Substitutional sulfur neighboring an interstitial hydrogen atom (S_Si–Hᵢ) in Si-I (ground-state configuration in each charge state) was studied in DD-r2SCAN, where its charge-state transition level (+1/0) referenced to the VBM equals 1.01 eV, its pressure coefficient of the (+1/0) transition level relative to the valence band maximum equals -5 meV/GPa and its pressure coefficient of the (+1/0) transition level relative to the conduction band, as depth below the CBM equals -12 meV/GPa. The etch step (*Ge)GeH3 + H(g) → *Ge• + GeH4(g) (H• breaking the last Ge-Ge back bond) on Ge(111) terminated with one H per outermost Ge atom (in-plane supercell area: 1.25 nm2) was studied in HSE06-D3(BJ)//r2SCAN+rVV10 with a CCSD(T) cluster correction (remark: this method missed its lab check on barriers; no saddle was found; semilocal DFT tends to lower or remove radicals' barriers), where its overall barrier height with desorption, max(E_j − E_i) for state j after state i equals 0.23 eV. Within rev-vdW-DF2, solid Sc(C9H15O2)3 (C9H15O2 has SMILES CCCCC(C(C)=O)=C(C)[O-]) (molecular crystal, P-1 symmetry, primitive-cell Z = 2, hypothetical structure with the Co analogue as template) is found to have an average Sc–O bond length of 2.089 Å, a minimum intermolecular O–H distance of 2.38 Å, a minimum intermolecular H–H distance of 2.15 Å, a minimum intermolecular C–H distance of 2.79 Å and a minimum intermolecular Sc–C distance of 4.38 Å. Vacancy-assisted vanadium migration in ScAl [Pm-3m, No. 221] (replacing scandium, with a scandium-site vacancy as its partner) was studied in r²SCAN, where its Q_Bader(V), lowest-energy state equals 0.18 e, its μ(V) in the lowest-energy state equals 2.32 Bohr magnetons, its defect-induced volume change upon relaxation, lowest-energy state equals -17.9 Å3, its nearest vanadium-aluminum separation in the lowest-energy state equals 2.75 Å and its nearest vanadium-scandium separation in the lowest-energy state equals 3.28 Å.